{"compound": "fergusonite lutetium tantalate (110) surface", "space_group": "C2/c", "system": "LuO termination above O", "method": "r²SCAN", "empty surface state depth below EC [eV]": 0.14, "half the trace of the surface stress tensor (tensile positive) [N/m]": 1.4}
{"compound": "cubic strontium nitride fluoride (100) surface", "space_group": "Fd-3m", "system": "Sr termination above NF", "method": "r²SCAN", "empty surface state depth below EC [eV]": 0.43, "half the trace of the surface stress tensor (tensile positive) [N/m]": 1.0}
{"compound": "orthorhombic ZnBeTe2 (zinc beryllium telluride)", "space_group": "Pmn21", "system": "(010) surface plane, ZnTe termination above BeTe", "method": "r2SCAN+rVV10", "empty surface state depth below EC [eV]": 0.10, "half the trace of the surface stress tensor (tensile positive) [N/m]": 0.4}
{"compound": "anti-Ruddlesden–Popper Ca4As2O", "space_group": "I4/mmm", "system": "(101) surface, ending in half a plane of CaO over Ca", "method": "r²SCAN", "empty surface state depth below EC [eV]": 0.14, "half the trace of the surface stress tensor (tensile positive) [N/m]": 0.2}
{"compound": "tetragonal B2AsP (101) surface", "space_group": "I-42d", "system": "a half-occupied layer of B termination above As", "method": "r²SCAN", "empty surface state depth below EC [eV]": 0.83, "half the trace of the surface stress tensor (tensile positive) [N/m]": 5.0}
{"compound": "monoclinic SrLa2IrO6 (strontium lanthanum iridium oxide)", "space_group": "P21/c", "system": "(10-1) surface plane, O termination above O and O", "method": "r²SCAN", "empty surface state depth below EC [eV]": 0.20, "half the trace of the surface stress tensor (tensile positive) [N/m]": 1.7}
{"compound": "monoclinic Sr2AgAs2O8 (310) surface", "space_group": "C2/m", "system": "2 O termination above O", "method": "r²SCAN", "empty surface state depth below EC [eV]": 0.62, "half the trace of the surface stress tensor (tensile positive) [N/m]": 0.8}
{"compound": "triclinic cobalt pyroborate (01-1) surface", "space_group": "P-1", "system": "O termination above Co", "method": "r2SCAN+U", "empty surface state depth below EC [eV]": 0.16, "half the trace of the surface stress tensor (tensile positive) [N/m]": 1.9}
{"compound": "orthorhombic WO5P (010) surface", "space_group": "Pna21", "system": "O2P termination above O", "method": "r2SCAN+U", "empty surface state depth below EC [eV]": 0.21, "half the trace of the surface stress tensor (tensile positive) [N/m]": 2.2}
{"compound": "trigonal SrMg2N2 (strontium magnesium nitride)", "space_group": "P-3m1", "system": "(10-11) surface plane, Mg termination above N", "method": "r²SCAN", "empty surface state depth below EC [eV]": 0.90, "half the trace of the surface stress tensor (tensile positive) [N/m]": 1.8}
{"compound": "monoclinic Mg2Te3O8 (201) surface", "space_group": "C2/c", "system": "Te (out of MgTe) termination above O, O, O, O, Mg (out of MgTe), Te, MgTe, O, O, O, O, O, O, O, O, MgTe and Te", "method": "r²SCAN", "empty surface state depth below EC [eV]": 0.15, "half the trace of the surface stress tensor (tensile positive) [N/m]": -0.2}
{"compound": "triclinic C26H24MnN6O2S2 (001) surface", "space_group": "P-1", "system": "a half-occupied layer of Mn termination above H, CN, N, C, C2H and HN", "method": "r2SCAN+rVV10", "empty surface state depth below EC [eV]": 0.21, "half the trace of the surface stress tensor (tensile positive) [N/m]": -0.1}
{"compound": "cubic potassium antimonide (100) surface", "space_group": "Fm-3m", "system": "a half-occupied layer of K termination above KSb", "method": "r2SCAN+rVV10", "empty surface state depth below EC [eV]": 0.95, "half the trace of the surface stress tensor (tensile positive) [N/m]": 0.3}
{"compound": "BaGd2O4", "space_group": "Fd-3m", "system": "(111) surface, ending in half a plane of Gd over Ba", "method": "r²SCAN", "empty surface state depth below EC [eV]": 2.48, "half the trace of the surface stress tensor (tensile positive) [N/m]": 0.0}
{"compound": "tetragonal BeGeAs2 (110) surface", "space_group": "I-42d", "system": "As termination above BeGe", "method": "r²SCAN", "empty surface state depth below EC [eV]": 0.47, "half the trace of the surface stress tensor (tensile positive) [N/m]": 0.6}
{"compound": "Ba3NF3", "space_group": "P21/m", "system": "(001) surface, ending in F over Ba", "method": "r²SCAN", "empty surface state depth below EC [eV]": 0.56, "half the trace of the surface stress tensor (tensile positive) [N/m]": 1.2}
{"compound": "triclinic Dy2CoS2O14Te2 (001) surface", "space_group": "P-1", "system": "Dy termination above O", "method": "r2SCAN+U", "remark": "4f levels left out", "empty surface state depth below EC [eV]": 0.35, "half the trace of the surface stress tensor (tensile positive) [N/m]": 0.8}
{"compound": "monoclinic MnMgSi2O6 (001) surface", "space_group": "C2/c", "system": "O termination above O and SiO", "method": "r2SCAN+U", "empty surface state depth below EC [eV]": 0.64, "half the trace of the surface stress tensor (tensile positive) [N/m]": 3.0}
{"compound": "monoclinic copper hydroxyfluoride (11-1) surface", "space_group": "P21/c", "system": "F termination above Cu", "method": "r2SCAN+rVV10", "empty surface state depth below EC [eV]": 0.19, "half the trace of the surface stress tensor (tensile positive) [N/m]": -0.1}
{"compound": "Mg2OS", "space_group": "Pmmn", "system": "(001) surface, ending in MgS over O", "method": "r²SCAN", "empty surface state depth below EC [eV]": 0.54, "half the trace of the surface stress tensor (tensile positive) [N/m]": 2.4}
{"compound": "B1 aluminum nitride (100) surface", "system": "AlN termination above AlN", "method": "r²SCAN", "empty surface state depth below EC [eV]": 1.71, "half the trace of the surface stress tensor (tensile positive) [N/m]": 6.1}
{"compound": "BaPt2S3", "space_group": "P41212", "system": "(101) surface, ending in half a plane of Pt over Ba", "method": "r²SCAN", "empty surface state depth below EC [eV]": 1.10, "half the trace of the surface stress tensor (tensile positive) [N/m]": 0.5}
{"compound": "trigonal MnSr3Si2O8 (11-20) surface", "space_group": "P-3m1", "system": "2 O termination above Sr3MnSi2O4", "method": "r2SCAN+U", "empty surface state depth below EC [eV]": 0.98, "half the trace of the surface stress tensor (tensile positive) [N/m]": 1.0}
{"compound": "orthorhombic MgNi2O3 (magnesium nickel oxide)", "space_group": "Immm", "system": "(010) surface plane, MgNi2O3 termination above MgNi2O3", "method": "r2SCAN+U", "empty surface state depth below EC [eV]": 0.56, "half the trace of the surface stress tensor (tensile positive) [N/m]": 3.5}